Calculations on the second transition state in the aqueous cleavage of the Ga-P bond of Ga(OH)2(H2O)-PH2 (a cluster model of GaP) by HF (4 further explicit waters, etchant at 1 mol/L, a path on which the metal first binds the new group; at this point: Ga-F forms) with ωB97M-V/SMD//B3LYP-D4 yield a Ga(central)–P(leaving) Wiberg index of 0.70, an intrinsic atomic orbital partial charge on the central gallium atom of 1.18 e, a partial charge on the leaving phosphorus from intrinsic atomic orbital analysis of 0.36 e and a Wiberg bond index (WBI) for the incipient Ga–F bond of 0.12.
Calculations on Int2 (GaCl2(H2O)-PH2 + H3PO4, Ga–P cleavage, GaP cluster model, aq.) (3 further explicit waters, etchant at 1 mol/L, a path on which the metal first binds the new group; at this point: with the bond whole and a new group other than water on the metal) with ωB97M-V/SMD//B3LYP-D4 yield a Ga(central)–P(leaving) Wiberg index of 0.71, an intrinsic atomic orbital partial charge on the central gallium atom of 0.87 e and a partial charge on the leaving phosphorus from intrinsic atomic orbital analysis of 0.34 e.
With ωB97M-V/SMD//B3LYP-D4, we obtain for the first transition state in the aqueous cleavage of the Ga-P bond of Ga(OH)2(H2O)-PH2 (a cluster model of GaP) by acid hydrolysis with H3O⁺ (3 further explicit waters, etchant at 1 mol/L, hydrolysis; at this point: H transfer) a Ga(central)–P(leaving) Wiberg index of 0.80, an intrinsic atomic orbital partial charge on the central gallium atom of 1.20 e and a partial charge on the leaving phosphorus from intrinsic atomic orbital analysis of 0.04 e.
With ωB97M-V/SMD//B3LYP-D4, we obtain for Int2 (GaCl2(H2O)-PH2 + HF, Ga–P cleavage, GaP cluster model, aq.) (3 further explicit waters, etchant at 1 mol/L, a path on which the metal first binds the new group; at this point: with the bond whole and a new group other than water on the metal) a Ga(central)–P(leaving) Wiberg index of 0.53, an intrinsic atomic orbital partial charge on the central gallium atom of 0.94 e, a partial charge on the leaving phosphorus from intrinsic atomic orbital analysis of 0.27 e and a bond order (Wiberg) of the new Ga–F linkage of 0.48.
With ωB97M-V/SMD//B3LYP-D4, we obtain for the first transition state of Ga-P bond breaking in the wet etching of GaP by aqueous OH⁻ (cluster model Ga(OH)2(H2O)-PH2) (6 further explicit waters, etchant at 1 mol/L, hydrolysis; at this point: Ga-P breaks) a Ga(central)–P(leaving) Wiberg index of 0.15, an intrinsic atomic orbital partial charge on the central gallium atom of 1.31 e and a partial charge on the leaving phosphorus from intrinsic atomic orbital analysis of -0.71 e.